Formula; Symmetry; System; Functional; Remark; Result
gas-phase reaction AlHBr2 → AlHBr + Br; -; -; PBE0-D3(BJ); not checked against measurements; "bond-breaking enthalpy at 298 K 409.7 kJ mol⁻¹; reaction entropy at 298 K and 1 bar 134 J/(mol K)"
bare rutile TiO2(110); -; ordered monolayer of the thiol C18H38S (R-SH → RS* + H*, R = octadecyl, H* on a surface anion); optB88-vdW on rev-vdW-DF2 geometries; "not checked against measurements; sensitive to the slab's thickness; a small difference, which magnifies errors; at one density or more, not every molecule is bonded to the surface; at one density or more, protons moved, so the layer isn't quite the equation's product"; ΔE per added molecule (3.49 → 5.23 molecules/nm², ΔE < 0 favorable) -2.3 eV
gas-phase C2H6 fragmenting into C2H5 and atomic hydrogen; -; parent molecule: ethane; B2GP-PLYP-D3(BJ)//ωB97X-D3(BJ); not checked against measurements; bond dissociation energy (BDE) at 0 K 4.19 eV
SrPtAs; P63/mmc; after r2SCAN structural relaxation; HSE06 + Boltzmann transport with a constant relaxation time; "the same calculation in r2SCAN missed its lab check on Hall coefficients for a constant mean free path; so anisotropic that a polycrystal's value can lie far from the mean"; "ordinary Hall coefficient R_0 at 295 K in a weak field parallel to a (negative for electron-like carriers) 2.68 ×10⁻¹⁰ m³/C; low-field ordinary R_H (295 K, H ∥ c) 5.07 ×10⁻¹⁰ m³/C; ordinary Hall coefficient R_0 in the weak-field limit at 295 K, averaged over directions (negative for electron-like carriers) 3.48 ×10⁻¹⁰ m³/C"
an adlayer of CH3 on Si-terminated hexagonal MoSi2(10-11); -; 1.07 nm² cell; RPBE//rev-vdW-DF2; not checked against measurements; "average binding energy per adsorbate at 0.9 per nm², with negative meaning bound -2.06 eV; average binding energy per adsorbate at 2.8 per nm², with negative meaning bound -1.95 eV; average binding energy per adsorbate at 3.7 per nm², with negative meaning bound -1.91 eV; average binding energy per adsorbate at 5.6 per nm², with negative meaning bound -1.83 eV"
Zn4 cluster on H-terminated Si(111) (one H per top Si atom); -; energetically preferred 3D or upright adsorption geometry; r2SCAN+rVV10; -; "closest Zn···Zn contact within the cluster 2.57 Å; d_min to surface H 2.65 Å; total Bader charge of the cluster 0.07 e; Hirshfeld net spin population N↑ − N↓ of the cluster 0.0 Bohr magnetons; adhesion energy relative to the free cluster frozen in its supported geometry (positive = bound) 0.31 eV"
a-Al2O3 slab with 7.2 surface OH per nm²; -; "reaction O-[C4H12NSi]* + Mo(NtBu)2(NMe2)2 → O-Mo(NtBu)2(NMe2)* + [C4H12NSi]NMe2 (Mo(NtBu)2(NMe2)2 = bis(tert-butylimido)bis(dimethylamido)molybdenum) at a full inhibitor layer of bis(dimethylamino)dimethylsilane (bound by SiMe2(NMe2)2 + H* → SiC4H12N* + C2H7N; 1.8 per nm²), 1.11 nm² surface unit cell, gas-phase pressure of 10 Pa"; transition-state theory on r2SCAN+rVV10; "not checked against measurements; a higher saddle may lie on the way; an unconfirmed saddle; crowded by its periodic images; one patch of a glass that a learned potential made; the separated products may be too high; the slab has a lower form; with estimated vibrations"; "common logarithm of the net per-site reaction rate in s⁻¹ at 150 °C, competition from other reactions ignored -39.7; common logarithm of the net per-site reaction rate in s⁻¹ at 250 °C, competition from other reactions ignored -33.4; common logarithm of the net per-site reaction rate in s⁻¹ at 350 °C, competition from other reactions ignored -29.0"
amorphous In-Zn oxide (In:Zn = 5:1); -; "Zn atom (neighbours O at 1.94, 1.96 and 1.96 Å; nearest metal In at 2.77 Å; 2.12 Å from the defect) at an O vacancy (charge +1; the missing O was bonded to 2 In and 1 Zn; nearest metals In at 1.6 Å, Zn at 2.1 Å, In at 2.5 Å, In at 2.6 Å and Zn at 2.7 Å)"; HSE06 on r2SCAN geometries; "a learned potential made the glass; it may ionize in a larger cell; this form is never the stable one in HSE06"; "local s spin magnetization inside the PAW sphere 0.020 electrons; p-projected spin density integrated over the atomic PAW sphere 0.028 electrons; n_d↑ − n_d↓ in the atom's PAW sphere 0.013 electrons"
surface reaction CCHO* + O* ⟶ CCO* + OH* on the Mo(321) slab; -; -; RPBE//rev-vdW-DF2; not checked against measurements; reaction energy for separately adsorbed reactants and products 0.56 eV
Al at the Σ13 (320)[001] symmetric tilt grain boundary in fcc Cu; -; one solute atom per 0.69 nm²; r²SCAN; only its sign was checked against measurements; "Rice-Wang strengthening energy per solute atom (positive = strengthening, negative = embrittling), solute left at its as-cleaved site 0.14 eV; change in the Griffith work of interfacial separation due to the solute (solute left at the site where cleavage finds it) 0.03 J/m²"
acidic Si–Ge hydrolysis (cluster: SiH2(GeH3)-GeH3, model for: SiGe, etchant: aq. H3O⁺); -; reactants plus 3 explicit H2O, etchant conc. 1 M, direct non-adduct route; ωB97M-V/SMD//B3LYP-D4; "this method missed its lab check; the change with temperature is unreliable; probably too high, as the hydronium must stay beside the bond; ωB97M-V's barriers for Ge and SiGe are far above those from measured etch rates"; "overall free-energy barrier ΔG‡ (80 °C, largest climb from the reactants or any earlier minimum) 176.6 kJ mol⁻¹; decadic logarithm of the Eyring–Polanyi rate per bond in s⁻¹ at 80 °C with etchant at 1 mol dm⁻³ -13.3; overall free-energy barrier ΔG‡ (160 °C, largest climb from the reactants or any earlier minimum) 192.7 kJ mol⁻¹; decadic logarithm of the Eyring–Polanyi rate per bond in s⁻¹ at 160 °C with etchant at 1 mol dm⁻³ -10.3"
oxidation of the Ge–Si bond in the SiGe cluster model GeH3-SiH3 by HO2⁻ in water; -; stepwise oxidation mechanism, 3 additional explicit waters, etchant concentration 1 mol/L; ωB97M-V/SMD//B3LYP-D4; "this method missed its lab check; ωB97M-V's barriers for Ge and SiGe are far above those from measured etch rates"; "overall free-energy barrier ΔG‡ (25 °C, largest climb from the reactants or any earlier minimum) 47.2 kJ mol⁻¹; decadic logarithm of the Eyring–Polanyi rate per bond in s⁻¹ at 25 °C with etchant at 1 mol dm⁻³ 4.5; decimal logarithm of the second-order Eyring rate coefficient per bond in dm³ mol⁻¹ s⁻¹ at 25 °C and infinite dilution 4.5"
dimerized 2×1 (100) surface of Si0.5Ge0.5 with one hydrogen atom chemisorbed on each dimer atom; -; "band of the antisymmetric C-H stretch of CH3 bonded to N (the higher in wavenumber of 2 such; 3 modes per cell) at the reacting site after the step Si-H* + Hf(NMe2)4 → Si-Hf(NMe2)3* + HNMe2, 1.2 nm² supercell"; r2SCAN+rVV10; "not checked against measurements; this method's intensities are noisy on Si and Ge, and weak ones by twofold or more; one random arrangement of the alloy; the product may have lower forms"; I_IR per cell (E ⊥ surface) 4.8 km/mol
clean (010) face of orthorhombic NiSi (Pnma, shortest axis b); -; "surface Si atom (bonded to 4 Ni and Si, and to F of the adsorbate; 0.1 Å above the adsorbate-free surface's top heavy atom) beside reacted CH2F2 (split into CH2F (on Si) and F (on Si)), at a coverage of 0.89/nm²"; PBEsol ΔSCF on r2SCAN+rVV10 geometries; "its lab check passed, but had no case like this; the thin slab distorts; the surface is metastable, as it has a lower form; other products may be lower"; "Si 2p3/2 core-level binding energy (CLBE, Fermi-level reference, aligned to one measured peak) 100.19 eV; Si 2p3/2 binding energy shift relative to the substrate peak 0.42 eV"
gas-phase dissociation GaMe(SMe)⁻ → GaMe + SMe⁻; -; -; ωB97M-V//ωB97X-D3(BJ); not checked against measurements; dissociation energy at 0 K 1.58 eV
amorphous In-Ga-Zn oxide (In:Ga:Zn = 2:1:2); -; Zn atom (bonded to 4 O at 1.88 to 2.12 Å), defect-free, quenched sample 2; LAK on r2SCAN geometries; "such values missed their lab check; a learned potential made the glass"; ⁶⁷Zn NQCC (C_Q) 31.6 MHz
isolated neutral N–As diatomic system; -; collision treated classically, repulsive wall only, lowest state found, as a function of relative translational energy; scalar-relativistic r2SCAN; not checked against measurements; "σ_m at 100 eV 2.40 Å²; σ_m at 300 eV 1.36 Å²; σ_m at 1000 eV 0.628 Å²; σ_m at 3000 eV 0.275 Å²"
an isolated pair of neutral Ca and Ti atoms; -; lowest electronic state found, spin-unrestricted; scalar-relativistic r2SCAN; -; "number of unpaired electrons (n_α − n_β) at r = 0.5 Å 0.00; number of unpaired electrons (n_α − n_β) at r = 0.6 Å 0.00; number of unpaired electrons (n_α − n_β) at r = 0.7 Å 0.00; number of unpaired electrons (n_α − n_β) at r = 0.8 Å 2; number of unpaired electrons (n_α − n_β) at r = 1 Å 4; number of unpaired electrons (n_α − n_β) at r = 1.1 Å 4"
second transition state in the aqueous cleavage of the Ge-Ge bond of Ge(OH)2-Ge on an edge of a ten-atom cage cut from germanium and capped with H, as on a (100) face (a cluster model of germanium) by HF; -; "3 further explicit waters, etchant at 1 mol/L, associative path; at this point: Ge-Ge breaks"; B3LYP-D4/C-PCM; -; "r(Ge–Ge_leaving) 3.573 Å; imag. freq. (abs. value) 51 cm-1"
the aqueous equilibrium [Ag(H2O)4]⁺ + NO3⁻ ⇌ [Ag(NO3)(H2O)3] + H2O; -; ligand, in any protonation state: nitrate; PBE0-D3(BJ)/SMD//B3LYP-D4 with 12 explicit outer waters; "the same calculation in ωB97M-V/SMD missed its lab check; the method's mean absolute error on like measurements is 2.2 log units"; log10 of the stability constant at 25 °C -0.2
gas-phase HfF4(NH3) fragmenting into HfF3(NH3) and atomic fluorine; -; -; ωB97M-V//ωB97X-D3(BJ); not checked against measurements; bond dissociation energy (BDE) at 0 K 7.07 eV
the gas-phase dissociative ionization e⁻ + SiMe2(NHMe) → SiMe(NHMe)⁺ + CH3 + 2 e⁻; -; -; PBE0-D3(BJ)//ωB97X-D3(BJ); not checked against measurements; reaction threshold energy from thermochemistry at 0 K 9.73 eV
ZnInGaO4; R3m; interstitial F, ordered model, charge -1, no free-carrier scattering, averaged over directions; r2SCAN + T-matrix and Boltzmann transport; "this method missed its lab check on dopants that give free carriers; the defect's scattering is probably a little low; the real, disordered material conducts heat much less well"; defect concentration n_d that lowers κ_L by 10% at 300 K 5.5e+19 cm⁻³
surface reaction Nb(CH3)3Cl2(ads) → Nb(CH3)2Cl2(ads) + CH3(ads) on NbSi2(10-12); -; -; non-spin-polarized r2SCAN+rVV10//rev-vdW-DF2 in VASP; "the same calculation in rev-vdW-DF2 missed its lab check; these minima needn't be the lowest"; "forward activation energy from the local minimum immediately preceding the transition state 0.109 eV; transition-state energy relative to the local minimum just after it on the reaction path 1.178 eV"
gaseous Ge(NH2); -; name: amidogermanium; ωB97X-D3(BJ); -; "harmonic vibrational frequency of mode 1 of 6 (ascending order) 486 cm-1; harmonic vibrational frequency of mode 2 of 6 (ascending order) 703 cm-1; harmonic vibrational frequency of mode 3 of 6 (ascending order) 718 cm-1; harmonic vibrational frequency of mode 4 of 6 (ascending order) 1576 cm-1; harmonic vibrational frequency of mode 5 of 6 (ascending order) 3576 cm-1; harmonic vibrational frequency of mode 6 of 6 (ascending order) 3674 cm-1"
β-Ga2O3; C2/m; interstitial N, net spin 1 μB at charge +2 and 2 μB at charge +1, in a metastable form at charge +2; HSE06 + one-dimensional multiphonon theory; "the host also self-traps holes; other routes probably dominate; the repulsion is overstated; such values missed their lab check badly, and real capture can be far faster"; "direct multiphonon hole capture cross-section at 300 K, charge state +1 1.2e-20 cm²; direct multiphonon hole capture cross-section at 150 K, charge state +1 4.5e-22 cm²; direct multiphonon hole capture cross-section at 450 K, charge state +1 5e-20 cm²; nonradiative hole capture coefficient at 300 K, direct multiphonon emission, for a centre initially in charge state +1 7e-14 cm³/s; activation energy of the hole capture cross section near 300 K for charge state +1 0.10 eV"
InP (F-43m) with Mg replacing 3.7% of the In atoms (7.3×10²⁰ cm⁻³); -; ordered neutral dopants, r2SCAN+rVV10 lattice parameters of the pristine host, spin-orbit coupling neglected; r²SCAN; not checked against measurements; "VBM shift upon doping, with host-core alignment 0.038 eV; unfolded weight at the valence band edge E_v 99 %; percentage contribution of magnesium to the valence band maximum (VBM) 0.3 %; CBM shift upon doping, with host-core alignment 0.084 eV; retained spectral weight at the conduction band minimum (CBM) 97 %; proportion of the CBM wavefunction residing on Mg 0.2 %"
(101)-oriented α-cristobalite SiO2 with a single-silanol surface concentration of 4.9 × 10¹⁴ cm⁻²; -; "Hf atom (in Cl3H2HfO3Zr; bonded to 2 O and 3 Cl) of the adsorbed product of the step Zr-O-H* + HfCl4 → Zr-O-HfCl3* + HCl (earlier: ZrCl4 binds at O-H and loses Cl as HCl, then H2O replaces the grafted group's Cl with OH, releasing HCl (three times)), at a coverage of 0.61/nm²"; r2SCAN ΔSCF on r2SCAN+rVV10 geometries; "its lab check passed, but had no case like this; its calibration, in a metal, may not carry over; the product may have lower forms; less sure for a transition metal in a compound"; hafnium 4f7/2 ionisation energy referred to the adsorbate-free surface's vacuum level after calibration against a single measured line 23.01 eV
O dangling bond (one Hf back-bond) near the a-HfO2/1L-MoS2 interface; -; d_int = 2.0 Å (in a-HfO2, from interface #1); HSE06+D3(BJ); one site in one model; "total spin magnetisation in charge state 0 1 Bohr magnetons; nearest-neighbour distance of the O atom (O–Hf), q = 0 2.052 Å; intrinsic atomic orbital (IAO) partial charge of O in charge state 0 -0.46 e; maximum on-site spin moment from Hirshfeld partitioning, on O, charge state 0 0.78 Bohr magnetons"
paratellurite (TeO2); -; As_Te defect; r²SCAN; -; "d_NN(As–O) at q = +1 1.68 Å; As off-site displacement, q = +1 0.50 Å"
Rh(CH2CHCH2)3* → Rh(CH2CHCH2)2* + CH2CHCH2* reaction on silicon-terminated MnP-type RhSi(011) (axes b < a < c); -; -; RPBE//rev-vdW-DF2; this method puts whole depositions too far uphill; reaction energy for separately adsorbed reactants and products -1.60 eV
reaction 3 Ir(Me-amd)(CO)2(g) + 10 SiH3Cl(g) → Ir3Si5(s) + 3 CH3CHNCH3(g) + 5 SiCl2(g) + 3 HCN(g) + 6 CO(g) + 33/2 H2(g); -; Me-amd: N,N'-dimethylacetamidinate; optB88-vdW//rev-vdW-DF2; this method missed its lab check, putting depositions too far uphill; "electronic energy change of the reaction, ΔE 10.53 eV; reaction Gibbs energy at 200 °C with all gaseous species at partial pressures of 1 bar -3.64 eV; reaction Gibbs energy at 300 °C with all gaseous species at partial pressures of 1 bar -6.21 eV; reaction Gibbs energy at 400 °C with all gaseous species at partial pressures of 1 bar -8.79 eV"